First-principles data

At the DFT-r2SCAN level, the CrSi₁₁O₂₅ (001) surface (P2) (no spin) (remark: may be polar) shows a surface energy per unit area of 1.11 J m⁻².
At the DFT-HSE06 level, Cs₂Mg₂S₃ (cesium magnesium sulfide) (C2/m) shows a calculated band gap Eg of 3.87 eV.
At the r2SCAN, against HSE06's band edges level, a P-for-S substitution in MgCdBe₂S₄ (magnesium cadmium beryllium sulfide) (P222₁) shows a depth ΔE of the deepest defect level from the closer of Ec and Ev of 1.56 eV, an acceptor transition level relative to the valence band maximum of 1.56 eV, a classical carrier capture barrier ΔEb of 2.70 eV and an acceptor-related emission peak energy of 2.09 eV.
According to r2SCAN with independent particles and G0W0's gap, at long wavelengths, CsGa₄O(OH)₃F₈ (Cm) (gap: G0W0, wavelength: 589, thickness: 500) has an independent-particle refractive index in the long-wavelength limit of 1.45 and a long-wavelength birefringence in the independent-particle approximation of 0.016.
According to DFT-r2SCAN, intermetallic FeAu₂Al₂ (I4/mmm) has a volume per atom of 14.6 Å^3/atom.
According to DFT-r2SCAN, Nb₆Si₇As₅ (P4mm) has a ΔHf of -0.61 eV atom⁻¹.
At the DFT-r2SCAN level, Li2Ta7C6N2 (P-3m1) shows a volume per atom of 10.6 Å^3/atom.
According to DFT-HSE06, MgIn2As2 (P63/mmc) has a ΔHf of -0.36 eV atom⁻¹.
At the DFT-HSE06 level, TlInTeO6 (P321) shows a calculated band gap Eg of 1.96 eV.
According to r2SCAN+U, a (100)-oriented surface of GaTi₃O₈ (gallium titanium oxide) (P-1) (on: anion) has an E_ads(H) on an anion of -2.92 eV.
At the DFT-r2SCAN level, intermetallic HfNi (Pnma) shows a shear modulus of elasticity of 41 GPa and an E-modulus of 112 GPa.
At the r2SCAN+U level, Mg2Mo3O8 (P63mc) shows a bulk elastic modulus of 179 GPa.
At the r2SCAN+rVV10 level, In₃Se₃S (P-3m1) shows a ΔHf of -0.66 eV atom⁻¹.
According to DFT-r2SCAN, Pb₃Th₂Zr₄N₄ (lead thorium zirconium nitride) (P6₃/mmc) (no spin) has a volume per atom of 18.8 Å^3/atom.
At the DFT-r2SCAN level, RhB8 (P-3m1) shows a volume per atom of 7.5 Å^3/atom.
According to DFT-r2SCAN, Ba₂LuHfHO₅ (P4/mmm) has a shear modulus of elasticity of 85 GPa and an E-modulus of 211 GPa.
According to DFT-HSE06, wurtzite-derived BeCN₂ has a volume per atom of 6.1 Å^3/atom.
At the r2SCAN+rVV10 level, Cs₃KAu₂Br₂ (cesium potassium gold bromide) (P4/mmm) shows a volume per atom of 35.8 Å^3/atom.
According to DFT-r2SCAN, intermetallic Pd₅Al₄Sn₂ (P-3m1) has a total magnetic moment per atom of 0.00 μ_B/atom.
According to PET-MAD, a (210)-oriented surface of Co₃WN₄ (cobalt tungsten nitride) (Pmn2₁) has a ΔE_ads of undissociated NH₃ (relaxed and computed with an ML potential) of -1.27 eV.
According to DFT-r2SCAN, Sc₃Zr₂B₈Bi₂ (P-6m2) has a volume per atom of 13.9 Å^3/atom.
At the DFT-r2SCAN level, intermetallic VFePt₂ (P4/mmm) shows a calculated band gap Eg of 0.00 eV.
According to r2SCAN+rVV10, ordered InSe₀.₇₅S₀.₂₅ (P6₃mc) has a ΔHf of -0.66 eV atom⁻¹.
According to DFT-HSE06, ErBiS₃ (erbium bismuth sulfide) (Pnma) (remark: 4f levels left out) has a calculated lowest direct bandgap of 2.90 eV and a calculated fundamental gap including spin–orbit effects of 2.22 eV.